## ZnAl2O4 spinel (Fd-3m)
a calculation of effective masses (r²SCAN on HSE06's structure, without spin-orbit coupling) results
m_h* along the lightest direction: 1.84 mₑ
effective hole mass m_h* along the direction of largest mass: 1.84 mₑ
vertical energy spacing from the valence band edge to the next band below: 0.00 eV
minimum CB to CB+1 separation ΔE_min around the CBM: 3.28 eV
minimum splitting between the top two valence bands near the VBM: 0.00 eV
splitting between the spin-up and spin-down conduction band minima: 0.00 eV

## Fe2CrSi (Fm-3m)
DFT-PBE results
mean atomic volume: 10.9 Å^3/atom

## Cs3OCl (P63/mmc)
r²SCAN+rVV10 results
magnetic moment per atom: 0.00 μB per atom

## cubic KBH4 (F-43m)
DFT-HSE06 results
computed E_g^dir: 7.68 eV